DFT results

Ta2NbGa2 [P4/mbm], on the lattice of Ta2NbSi2; PET-OMAD-S (machine-learned potential); lowest optical phonon frequency at Γ (imaginary shown as negative): 86.29 cm^-1
Al2O4Zn spinel, -1% (001) biaxial strain; HSE06+BSE; n at 589 nm including e–h interaction: 1.830 [observed: unstrained Al2O4Zn (spinel, Fd-3m): refractive index 1.805 (at 589 nm, artificial)]
TaW6 [R-3m]; r²SCAN; density of states within about 0.2 eV of the Fermi energy: 0.357 states/eV per atom
Cs3WO3F3 [R3]; PET-OMat-S (machine-learned potential); volume: 22.8 Å3/atom
Ta3Sn [Pm-3n], -0.5% uniaxial strain along [111]; r²SCAN; density of states within about 0.2 eV of the Fermi energy: 1.116 states/eV per atom
Ba2BiO6Os [R-3], +0.75% axial strain in the [1-100] direction; B3LYP (remark: not the ground state); magnetic moment: 0.30 μB per atom
BGaP2 [P3m1]; rev-vdW-DF2; volume: 16.0 Å3/atom
Cl3GeNa [R3c]; PET-MAD-S 1.6 (machine-learned potential); volume: 30.2 Å3/atom